{"formula": "CsInO2", "sg": "P63/mmc", "case": "at 8 GPa", "xc": "GW (G0W0@PBE)", "calculated band gap Eg [eV]": 3.8}
{"formula": "rhombohedral TiSi₆C₇", "sg": "R3m", "xc": "PBEsol", "V/N [Å3/atom]": 11}
{"formula": "trigonal ordered WS₁.₂₅Se₀.₇₅", "sg": "P3m1", "case": "-1.5% isotropic strain within the (0001) plane", "xc": "GFN1-xTB (tight binding)", "me* [m0]": 0.85}
{"formula": "trigonal Al₂InP₂Sb", "sg": "P3m1", "xc": "PBEsol", "me* [m0]": 0.11}